DFT results

Within r²SCAN+D3(BJ), KRbPdH₂ (#63) is found to have an average volume per atom of 21.4 A^3/atom.